DFT results

Compound  Space group  Case  Functional  Remark  Result
monoclinic Al6C8Mg3Si2  P21/c  -  derived from HSE06, and from the study of doping limits (r2SCAN, against HSE06's band edges)  -  span between the two doping limits 0.14 eV
Ba5PtAuAl18  P-1  -  r2SCAN  -  energy of formation -0.41 eV/atom
monoclinic N4Nd2TaTb  C2/c  -  PBEsol  -  volume 14.0 Å³/atom
orthorhombic BiO3Rh  Cmcm  -  the Wannier-Mott model (on r2SCAN's masses and permittivity)  by the Wannier-Mott model  computed binding energy of the exciton that the optical gap counts 0.10 eV
rhombohedral Ba3O9Re2  R-3m  -  r2SCAN  -  volume 14.0 Å³/atom
trigonal N12ReSc4Y7  P3m1  -  a learned potential, on a structure that the potential relaxed and DFT didn't  -  volume by a learned potential, on a structure that it relaxed and DFT didn't 12.85 Å³ per atom; formation energy by a learned potential, on a structure that it relaxed and DFT didn't -1.735 eV per atom; energy above rivals by a learned potential, on a structure that it relaxed and DFT didn't 103 meV per atom
CuGaAl2S5  C2  -  the study of doping limits (r2SCAN, against HSE06's band edges)  -  p-type doping limit above the valence-band top 0.73 eV; n-type doping limit below the conduction-band bottom 1.16 eV; lower doping limit 0.73 eV
orthorhombic Mg2Te3Zn  Pnnm  Li_Mg  derived from HSE06, and from the study of a defect (r2SCAN+rVV10, against HSE06's band edges, with one trapped carrier's self-interaction removed)  -  distance of the dopant's acceptor level from the nearer band edge 0.56 eV
orthorhombic BaGe  P212121  -  r2SCAN  -  net moment 0.00 μB/atom
monoclinic AsCrNb10Te15V  Pm  -  r2SCAN  the magnetic order is undecided  largest atomic moment 3.00 μB; magnetisation 0.06 T; size of the spin polarisation at Fermi level 6 %; lead of parallel spins over the best other order 2 meV per magnetic atom
tetragonal AlTaW2  P4/nmm  -  r2SCAN  -  volume 16.3 Å³/atom
monoclinic PaSe4Th  P2/m  -  r2SCAN+D4  -  bulk modulus 24 GPa
monoclinic ISb(20-1)  C2/m  -  r2SCAN+rVV10  -  surface energy 0.18 J/m2
BiAsTe3  C2/m  -  r2SCAN+rVV10  -  net moment 0.00 μB/atom
hexagonal Al2C3CaSi  P63mc  -  r2SCAN  -  volume 12.1 Å³/atom
triclinic BiCuS  P1  -  r2SCAN  -  net moment 0.00 μB/atom
K3YH6  P21/c  -  r2SCAN  -  volume 20.0 Å³/atom
orthorhombic CdP2Si  Pna21  -  NEVPT2  -  energy of Co²⁺'s ⁴T1(F) band 0.89 eV; energy of Co²⁺'s ⁴T1(P) band 2.37 eV
orthorhombic Bi2O5Zr(001)  Pnma  -  the study of adsorption in HSE06+D4 (starting from r2SCAN's structures)  -  adsorption energy of CO by HSE06+D4 -0.28 eV
monoclinic Ge4Lu7O20Tl  Pc  -  r2SCAN  -  computed band gap 2.66 eV
tetragonal As4Ba2Fe2O11  I4/mcm  -  r2SCAN+U  -  bulk modulus 65 GPa
tetragonal La2O5Pt2  P42/m  N_O  r2SCAN, against HSE06's band edges  -  defect's donor level, below the conduction-band bottom 2.68 eV; defect's acceptor level, above the valence-band top 1.51 eV; defect's deepest level, from the nearer band edge 1.51 eV; peak energy of the acceptor's emission 1.25 eV; defect's classical barrier to capture 0.81 eV
trigonal BiCaLi7  P3m1  -  r2SCAN+rVV10  -  energy of formation -0.22 eV/atom
orthorhombic Pb2Pd2Zn  Cmce  -  r2SCAN+rVV10  -  net moment 0.00 μB/atom
rhombohedral ordered CoSb1.5As1.5  R-3  -  r2SCAN+rVV10  -  energy of formation -0.21 eV/atom
tetragonal Ca10Sb2Te7  I-4m2  -  r2SCAN+rVV10  -  volume 32.4 Å³/atom
triclinic Bi2F13In3O  P-1  -  HSE06  -  computed band gap 3.45 eV
hexagonal ordered Sr0.5Ca0.5Te0.5Se0.5  P63mc  -  r2SCAN+rVV10  -  shear modulus 28 GPa; Young's modulus 70 GPa
rhombohedral AsGeNi2  R-3m  -  r2SCAN+rVV10  -  volume 15.2 Å³/atom
cubic CuO4Tc(110)  P-43m  -  r2SCAN+U+rVV10  -  ionization energy 7.33 eV
tetragonal Ge2MnO6  P42/mnm  -  r2SCAN+U  -  net moment 0.33 μB/atom
tetragonal Ag2MgSiTe4  I-4  H_i  the study of a defect (r2SCAN+rVV10, against HSE06's band edges)  -  defect's formation energy in mid-gap, under the growth that favours it 1.57 eV